First-principles data

formula	space group	system	method	remark	result
exchange reaction MoCl$_{5}$(g) + Zn(C$_{2}$H$_{5}$)$_{2}$(g) → Mo(C$_{2}$H$_{5}$)Cl$_{4}$(g) + Zn(C$_{2}$H$_{5}$)Cl(g)	-	-	transition-state theory with Eckart tunneling on ωB97M-V//ωB97X-D3(BJ)	not checked against measurements; overstated, as the saddle lies below the reactants	log₁₀[k$_{∞}$(100 °C)/(cm³ molec⁻¹ s⁻¹)] -13.6; log₁₀[k$_{∞}$(200 °C)/(cm³ molec⁻¹ s⁻¹)] -14.1; log₁₀[k$_{∞}$(300 °C)/(cm³ molec⁻¹ s⁻¹)] -14.5; log₁₀[k$_{∞}$(400 °C)/(cm³ molec⁻¹ s⁻¹)] -14.7
SiBrI$_{2}$ + H⁻ channel of DEA to gaseous SiHBrI$_{2}$	-	-	CCSD(T)//ωB97X-D3(BJ)	not checked against measurements	thermochemical threshold at 0 K 2.89 eV
clean TiSi$_{2}$(001) with the C54 structure	-	reaction C3H9Si* + H2 → C3H10Si + H* at a full inhibitor layer of (dimethylamino)trimethylsilane (bound by SiMe3(NMe2) → SiC3H9* + C2H6N*; 1.3 per nm²), 1.57 nm² periodic slab, gas held at 10 Pa	transition-state theory on rev-vdW-DF2//r2SCAN+rVV10	r2SCAN+rVV10 missed its lab check on layers' densities and losses; a higher saddle may lie on the way; the slab has a lower form	log10 of the reactive sticking coefficient at 250 °C -4.9
clean Cu(111) surface	-	reaction [C4H10O3P]* + MoO2Cl2 → Cl* + [C4H10O3P]MoO2Cl* at a full inhibitor layer of butylphosphonic acid (bound by BuPO3H2 → PC4H10O3* + ½ H2; 5.4 per nm²), 1.48 nm² periodic slab, gas held at 10 Pa	transition-state theory on r2SCAN+rVV10	not checked against measurements; a chelated product may be lower; a higher saddle may lie on the way; from a constrained structure, not a true saddle; the top may be a constrained point on the way into the layer; with estimated vibrations	log10 of the rate constant of the reverse reaction in s⁻¹ at 400 °C 5.3
clean Si(001)-(2×1) surface	-	band of the symmetric Si-H stretch of SiH3 bonded to Ge (one mode per cell) at the reacting site after the step SiH4(g) → SiH3* + H* (at neighbouring atoms of two dimers in one row (bare Ge and bare Ge)), 2.4 nm² per periodic cell	rev-vdW-DF2	the product may have lower forms	average length of the stretching bonds 1.495 Å
SiO2 on Si(110)	-	O atom (bonded to 2 Si at 1.63 to 1.67 Å with an angle of 127°; 3.3 Å from the defect's centre; 0.9 Å into the amorphous SiO2 from the interface) at a Si dangling bond (backed by three Si, a centre of the Pb family) (charge 0; spin moment 1 μB; 0.9 Å into the Si from the interface) in a stack	HSE06 ΔSCF	atoms' shifts narrowly missed their lab check; one small model of the interface; the mean of any spin-split line	defect-induced shift in the O 1s binding energy of the same atom 0.00 eV
ScAl$_{3}$	No. 221	ruthenium on an aluminum site at an antiphase domain boundary lying on (111), rigid-body shift (1/2)[1$\bar{1}$0]	r2SCAN (VASP)	-	ΔV$_{rel}$ at a site remote from the fault plane -3.0 Å3
amorphous InGaZnO4 (cooled at 270 K/ps)	-	O atom (bonded to 2 Ga and 1 Zn at 1.81 to 2.02 Å), defect-free, quenched sample 3	r2SCAN	such values missed their lab check; a learned potential made the glass	¹⁷O NMR quadrupolar coupling parameter C_Q 5.35 MHz; η (EFG) 0.63